Calculated properties

Calculations on the etch step (*N)SiF3 + H2O(g) → *NH + SiF3(OH)(g) (H2O breaking the last Si-N back bond; once the site has reacted with 2 HF) on β-Si3N4(0001) with 6.0 OH and 6.0 NH per nm² (1.50 nm² cell) with HSE06-D3(BJ)//r²SCAN+rVV10 with a CCSD(T) cluster correction (remark: not checked against measurements; the surface is metastable, as it has a lower form) yield an energy of adsorption before reaction (negative = favourable) of -0.55 eV, a relative energy of the separated products (separated reactants = 0) of -0.36 eV, a ΔE (separated reactants → adsorbed products) of -1.09 eV and an energy required to desorb the volatile reaction product of 0.73 eV.
With DFT-PBEsol, we obtain for silver cluster containing 3 atoms on alpha-cristobalite SiO<sub>2</sub>(101), single silanol density 4.9 per nm² (not reacted with the substrate) (remark: the same calculation in r2SCAN+rVV10 missed its lab check; may include a change of the surface itself) an energy of the heaped or upright form less the flat-lying form of -0.10 eV.
Calculations on methoxo(methyl)bis(methylcyclopentadienyl)hafnium adsorbed on a full inhibitor layer of aniline (bound by aniline → C6H6N* + ½ H2; 5.4 per nm²), less one molecule per cell, on bare Cu(111) surface (1.48 nm² periodic slab model) with rev-vdW-DF2//r²SCAN+rVV10 (remark: not checked against measurements) yield an adsorption energy for molecular (undissociated) adsorption, negative if favourable of -0.55 eV.
With r²SCAN-D4//ωB97X-D3(BJ), we obtain for the gas-phase abstraction Ru(chd)(CO)3 + CH3 → Ru(cyclo[CH2CHCHCHCHCH])(CO)3 + CH4 (chd: 1,3-cyclohexadiene) (remark: the same calculation in ωB97M-V missed its lab check on transition metals' reaction enthalpies) a ΔH of reaction at 298 K of -74.8 kJ mol⁻¹.
Calculations on a Cl atom (bonded to 3 Ru of the surface; one of 2 alike) of the adsorbed product of the step WCl4* → WCl3* + Cl* (earlier: WCl5 dissociates at its bond to Cl) on pristine Ru(0001) (adsorbed at a surface density of 0.99 × 10¹⁴ per cm²) with r²SCAN on r²SCAN+rVV10 geometries (remark: the product may have lower forms) yield a Bader charge on Cl in the ground state of -0.46 e, a final-state partial charge on Cl from Bader analysis, including the charge of the core hole of -0.02 e, a gain in QTAIM electron population of the adsorbate due to the core hole (exaggerates the charge transfer) of 0.65 and a range of initial-state Cl 2p3/2 core-level shifts among like atoms (max − min) of 0.05 eV.
With HSE06-D3//r²SCAN+rVV10, we obtain for hexafluorobutadiene adsorbed on fluorinated β-Ga2O3(010), with 2.9 terminal F and 8.7 bridging F per nm² (coverage 0.73 per nm², intact) (remark: not checked against measurements; the surface is metastable, as it has a lower form) an adsorption energy E<sub>ads</sub> (negative = exothermic) of -0.68 eV.
With DFT-r2SCAN, we obtain for a Zn atom (bonded to 4 O; to 3 O without the defect; 2.62 Å from the defect) at an O vacancy (charge +2; the missing O was bonded to 1 Ga and 2 Zn; nearest metals Zn at 1.9 Å, Ga at 2.1 Å, Zn at 2.6 Å, Zn at 2.8 Å and Zn at 3.3 Å) in amorphous InGaZnO4 (remark: such values missed their lab check; a learned potential made the glass) a ⁶⁷Zn quadrupole coupling C_Q (eQV_zz/h) of -29.7 MHz and an asymmetry parameter of the nuclear quadrupole interaction of 0.47.
With scalar-relativistic CCSD(T), we obtain for the Na + Sb system (two neutral atoms in free space) (lowest electronic state found, head-on collision, vs. center-of-mass energy) (remark: not checked against measurements) a minimum approach distance at an energy of 1 eV of 2.143 angstrom, a minimum approach distance at an energy of 3 eV of 1.947 angstrom, a minimum approach distance at an energy of 10 eV of 1.597 angstrom, a minimum approach distance at an energy of 30 eV of 1.280 angstrom, a minimum approach distance at an energy of 100 eV of 0.996 angstrom and a minimum approach distance at an energy of 300 eV of 0.757 angstrom.
Calculations on an O atom (bonded to 2 Ga and 1 Zn at 1.85 to 2.04 Å) in amorphous 1:2:1 indium-gallium-zinc oxide (melt-quench model no. 4, without defects) with LAK on r²SCAN geometries (remark: such values missed their lab check; a learned potential made the glass) yield a ¹⁷O QCC (C_Q) of 4.15 MHz.
Calculations on Pd5InP (P4/mmm) (r2SCAN structure) with DFT-r2SCAN yield a product of bulk resistivity and electron mean free path for current along a, with constant mean free path of 36.2 ×10⁻¹⁶ Ω m², a c-axis ρ₀λ figure of merit in the constant-mean-free-path approximation of 22.1 ×10⁻¹⁶ Ω m² and a ratio λ/⟨σ⟩ of mean free path to direction-averaged conductivity (constant λ) of 29.9 ×10⁻¹⁶ Ω m².
With PBEsol + defect scattering theory, we obtain for an interstitial hydrogen atom in cubic niobium (#229) a Δρ<sub>0</sub>/c in the dilute limit of 0.665 μΩ cm per at.%.
Calculations on Ti_Ru substitution at the Σ3 (112)[1-10] STGB in CsCl-type RuAl (solute coverage of 4.59 nm⁻²) with LAK + Landauer transport (remark: the same calculation in r2SCAN missed its lab check on pure metals' clean boundaries; the solute changed the boundary's structure; may not be converged) yield a change in specific resistance relative to the clean grain boundary of 1.04 fΩ m², a specific resistance of 1.74 fΩ m², an average electron reflection coefficient of 70.3 % and a Landauer–Büttiker conductance per unit area of 0.4049 ×10¹⁵ S/m².
Calculations on CH3 adsorbed on Al-terminated Al3Ti(110) with rev-vdW-DF2 (remark: this method missed its lab check) yield an E<sub>ads</sub> (negative if bound) of -1.94 eV and a formation energy (reference species: CH<sub>4</sub>(g), H<sub>2</sub>(g)) of 0.52 eV.
With ωB97M-V//ωB97X-D3(BJ), we obtain for gaseous Mo(OH)3⁺ (cation of: trihydroxomolybdenum) (remark: a ground state's spin is unsure) a ground-state 2S + 1 value of 3.
Calculations on the aqueous half-reaction [WO4]²⁻ + 2 H2O + H⁺ + e⁻ ⇌ [WO(OH)5]²⁻ with r²SCAN-D4/SMD//B3LYP-D4 with 12 explicit outer waters (remark: the method's mean absolute error on like measurements is 0.30 V) yield an E° vs SHE of -1.25 V.
With r²SCAN+rVV10, we obtain for (La, F) co-doped anatase TiO<sub>2</sub> (1 La_Ti + 1 F_O in 8 f.u.) (lowest-energy configuration found, relaxed to zero stress, space group Cm) (remark: not checked against measurements; functionals give different space groups) an average bond length d<sub>av</sub> of Ti of 1.938 angstrom, a shortest Ti–ligand distance of 1.832 angstrom, a CN_eff(Ti) of 5.8, a largest deviation of Ti from its ideal lattice site of 0.33 angstrom, an average bond length d<sub>av</sub> of La of 2.350 angstrom and a shortest La–ligand distance of 2.247 angstrom.
With r²SCAN with HSE06 band edges, we obtain for arsenic incorporated on the oxygen sublattice in cubic dysprosium oxide (#206) (remark: an unsure finite-size correction; the host's gap may be too narrow; this method missed its lab check; 4f levels left out) a transition level ε(3+/5+) measured from the VBM of 1.82 eV, a transition level ε(3+/5+) measured down from the CBM of 3.63 eV, a transition level ε(+/3+) measured from the VBM of 2.03 eV and a transition level ε(+/3+) measured down from the CBM of 3.42 eV.
Calculations on fluorine trapped by the titanium vacancy in tetragonal titanium aluminide (#123) (F coordinated by 4 Ti, one Al displaced from its lattice site onto the Ti sublattice) with r²SCAN+rVV10 on rescaled r²SCAN geometries (remark: not checked against measurements; run without spin, though r2SCAN would give the crystal moments) yield an E<sub>b</sub> of interstitial F to the vacancy (no ZPE, E<sub>b</sub> > 0 for attraction) of 1.08 eV and an energy released when the vacancy captures an interstitial F atom (positive if exothermic, with r²SCAN zero-point correction) of 1.09 eV.
Calculations on gaseous Sc(SH)⁻ (doublet, anion of: (sulfanyl)scandium) with ωB97X-D3(BJ) yield a Hirshfeld charge q(Sc) of -0.56 e, a Hirshfeld charge of the sulfanyl group of -0.44 e, a Hirshfeld ρ<sub>s</sub>(Sc) of 0.99 and a Hirshfeld spin population on the sulfanyl ligand of 0.01.
With scalar-relativistic r²SCAN, we obtain for an isolated pair of neutral Mg and Cu atoms (lowest electronic state found, the interaction energy over the bare nuclei's repulsion) (remark: not checked against measurements) a V(r)/[Z₁Z₂e²/(4πε₀r)] at a separation of 0.45 Å of 0.0841, a V(r)/[Z₁Z₂e²/(4πε₀r)] at a separation of 0.5 Å of 0.0687, a V(r)/[Z₁Z₂e²/(4πε₀r)] at a separation of 0.6 Å of 0.0473, a V(r)/[Z₁Z₂e²/(4πε₀r)] at a separation of 0.7 Å of 0.0336, a V(r)/[Z₁Z₂e²/(4πε₀r)] at a separation of 0.8 Å of 0.0233 and a V(r)/[Z₁Z₂e²/(4πε₀r)] at a separation of 0.9 Å of 0.0157.
Calculations on a Ga atom (bonded to 4 O; 3.51 Å from the defect) at interstitial H (charge +1; as a hydroxyl; nearest metals Ga at 2.7 Å, In at 2.8 Å, In at 2.8 Å, In at 2.8 Å and Zn at 2.9 Å) in amorphous In-Ga-Zn oxide (In:Ga:Zn = 3:1:2) with LAK on r²SCAN geometries (remark: such values missed their lab check; a learned potential made the glass; includes a lasting rearrangement of the glass) yield a ⁷¹Ga NMR quadrupolar coupling parameter C_Q of 27.2 MHz.
With transition-state theory on r²SCAN+rVV10, we obtain for the reaction Al-O + NH3 → Al-NH2 + H-O of one molecule with one Al-O bond in vitreous Al<sub>2</sub>O<sub>3</sub> (one scissile bond of 1.83 Å selected for a low-lying transition state, with 5 O around the target Al and 3 Al around the leaving O, whose other bonds are at 118° and 148° to it) (remark: not checked against measurements; a learned potential made the glass; other bonds change too; the search is unsure in glasses with a metal; includes a lasting rearrangement of the glass; no tunnelling or back reaction) a base-10 logarithm of the per-bond reaction rate in s⁻¹ under equilibrium with the gas phase (p = 1 bar, T = 400 °C) of 1.5 and a base-10 logarithm of the per-bond reaction rate in s⁻¹ under equilibrium with the gas phase (p = 1 bar, T = 900 °C) of 2.9.
Calculations on an In atom (bonded to 6 O; to 5 O without the defect; 3.53 Å from the defect) at an O vacancy holding two H (charge 0; as two H on metals; the missing O was bonded to 4 In; nearest metals In at 2.1 Å, In at 2.1 Å, In at 2.3 Å, In at 2.5 Å and In at 3.5 Å) in amorphous InZnO_x (In/Zn = 1/1) with HSE06 on r²SCAN geometries (remark: such values missed their lab check, which had only other elements; a learned potential made the glass; includes a lasting rearrangement of the glass; the sign means little, as η is near 1) yield a ¹¹⁵In quadrupolar coupling constant C_Q of -193 MHz.
Calculations on an In atom (neighbours O at 2.09, 2.10, 2.12, 2.16 and 2.24 Å; nearest metal In at 3.06 Å; 2.15 Å from the defect) at an O vacancy (charge +1; the missing O was bonded to 3 In and 1 Zn; nearest metals In at 1.8 Å, In at 2.2 Å, Zn at 2.2 Å, In at 2.8 Å and In at 3.6 Å) in amorphous InZnO_x (In/Zn = 2/1) with DFT-r2SCAN (remark: a learned potential made the glass; it may ionize in a larger cell; this form is never the stable one in HSE06) yield a s-orbital spin population in the atom's PAW sphere of 0.011 electrons, a n<sub>p</sub>↑ − n<sub>p</sub>↓ within the atomic PAW sphere of 0.013 electrons and a n<sub>d</sub>↑ − n<sub>d</sub>↓ in the atom's PAW sphere of 0.008 electrons.